Calculations on the reaction WF6 → WF5* + F* at a full inhibitor layer of bis(dimethylamino)dimethylsilane (bound by SiMe2(NMe2)2 + H* → SiC4H12N* + C2H7N; 1.8 per nm²), less one molecule per cell, on amorphous Al2O3 with 7.2 OH/nm² (1.11 nm² periodic slab, gas held at 10 Pa) with transition-state theory on rev-vdW-DF2//r2SCAN+rVV10 (remark: not checked against measurements; from a constrained structure, not a true saddle; one patch of a glass that a learned potential made; other bonds change too; the product can fall back, so it assumes a further step that takes 1 s; the slab has a lower form; the top may be a constrained point on the way into the layer; with estimated vibrations) yield a log10(net TOF / s⁻¹) at 250 °C, without competing reactions of -0.2, a log10(net TOF / s⁻¹) at 400 °C, without competing reactions of -1.4 and a log10(net TOF / s⁻¹) at 550 °C, without competing reactions of -3.5.
Calculations on thermal ALD of TiAl on Al-terminated γ-TiAl(110) from Ti(N(CH3)2)3Cp, then Al(CH3CH(CH2)CH3)3 (doses: 10 Pa for 2 s then 100 Pa for 10 s, with 5 s purges) with a mean-field microkinetic model on r2SCAN+rVV10//rev-vdW-DF2 (worse than guessing on published processes) (remark: this model missed its lab check; the model has no sink for the precursor's carbon, so any that stays limits growth; saturation is unsure, as dense layers rebuild the surface; the slab's lower magnetic state isn't used; no growth of TiAl, with solid C favoured; that may be false, as this functional puts deposition too far uphill; the co-reactant alone keeps depositing its own metal) yield a net per-cycle Al growth at 300 °C of 0.00 atoms/nm² and a net per-cycle Ti growth at 300 °C of 0.00 atoms/nm².
With r2SCAN+rVV10//rev-vdW-DF2, we obtain for Cu(dmap)2 adsorbed on Al-terminated θ-CuAl2(001) (dmap: 1-dimethylamino-2-propoxide) (remark: the same calculation in rev-vdW-DF2 missed its lab check on binding energies) a harmonic ΔG_ads at 200 °C, 10 Pa of -3.08 eV, a harmonic ΔG_ads at 300 °C, 10 Pa of -2.77 eV and a harmonic ΔG_ads at 400 °C, 10 Pa of -2.47 eV.
Calculations on an O atom (bonded to 1 In, 1 Ga and 2 Zn at 1.97 to 2.14 Å) in non-crystalline InGaZnO4 formed by cooling at 3 kelvin per picosecond (undefected host, quenched structure no. 1) with HSE06 on r2SCAN geometries (remark: such values missed their lab check; a learned potential made the glass) yield a ¹⁷O quadrupolar coupling constant C_Q of -1.35 MHz.